Simulation summary

[HISS] Ca2Cu2Sn (C2/c): DOS near E_F (about ±0.2 eV) = 0.186 states/eV per atom
[DFT-HSE06] V8Mo (I4/mmm), (100) surface plane, 13.4 Å slab: DOS near E_F (about ±0.2 eV) = 0.821 states/eV per atom